Simulation summary

| Formula | Case | Theory | Remark | Result |
|---|---|---|---|---|
| polar o-phase (Pca21) HfO2 (110) film with 8 layers of metal ions and vacuum on both sides | polar axis along c, 1 NH3 adsorbed on each surface per 36 Å² cell | r2SCAN+rVV10 | not checked against measurements | mean cation Bader charge in cation layer 1 (counted from the surface, mean of both faces) 2.61 e; mean cation Bader charge in cation layer 2 (counted from the surface, mean of both faces) 2.66 e; mean cation Bader charge in cation layer 3 (counted from the surface, mean of both faces) 2.66 e; mean cation Bader charge in cation layer 4 (counted from the surface, mean of both faces) 2.66 e |
| polar o-phase (Pca21) ZrO2 (001) film with 6 layers of metal ions and vacuum on both sides | polar axis: c, cell: 1x2 (53 Å²), positive face: F⁻ added, negative face: F replaces O, 1 of each per cell | r2SCAN+rVV10 | not checked against measurements | mean cation Bader charge in cation layer 1 (counted from the polarization's positive face) 2.62 e; mean cation Bader charge in cation layer 2 (counted from the polarization's positive face) 2.67 e; mean cation Bader charge in cation layer 3 (counted from the polarization's positive face) 2.67 e; mean cation Bader charge in cation layer 4 (counted from the polarization's positive face) 2.68 e; mean cation Bader charge in cation layer 5 (counted from the polarization's positive face) 2.68 e; mean cation Bader charge in cation layer 6 (counted from the polarization's positive face) 2.61 e |